Simulation summary

Calculations on Ba3Te2S in No. 164 with r²SCAN+rVV10 yield a CBM effective mass of 0.41 m0.
Calculations on Ca2LaTaN4 in No. 31 with r²SCAN yield a CBM effective mass of 1.10 m0.
Calculations on Sr2PuS4 in No. 55 with r²SCAN+rVV10 yield a CBM effective mass of 3.50 m0.
With r²SCAN, we obtain for BaRh2Si9 in No. 15 a CBM effective mass of 0.76 m0.
With r²SCAN+rVV10, we obtain for K3NpSb2Se6 in No. 12 a CBM effective mass of 0.70 m0.
Calculations on C5H3Ag2N2O5V in P-1 with r²SCAN+rVV10 yield a CBM effective mass of 9.40 m0.
Calculations on K4AuBrCl2 in No. 10 with r²SCAN+rVV10 yield a CBM effective mass of 0.64 m0.
Calculations on C12H16N2O3 in No. 2 with r²SCAN+rVV10 yield a CBM effective mass of 2.70 m0.
With r²SCAN, we obtain for PmAlH6 in No. 166 a CBM effective mass of 0.31 m0.
Calculations on KTbTeSe in No. 160 with r²SCAN+rVV10 yield a CBM effective mass of 0.50 m0.
With r²SCAN+rVV10, we obtain for C7H12ClNO3S in No. 2 a CBM effective mass of 23.00 m0.
Calculations on C10H20Cl2N2O2Si2 in No. 14 with r²SCAN+rVV10 yield a CBM effective mass of 15.00 m0.